Computed values

Calculations on TlMnO4 in Pnma with hybrid DFT (HSE06) yield a theoretical band gap of 2.1 eV.

With DFT (r2SCAN), we obtain for Au4In3Sn2 in P63/mmc a theoretical band gap of 0.0 eV.

Calculations on Li3Sr3W2N7 in R-3m with DFT (r2SCAN) yield a theoretical band gap of 1.9 eV.

With hybrid DFT (HSE06), we obtain for BaIr2As2 in P3221 a theoretical band gap of 0.3 eV.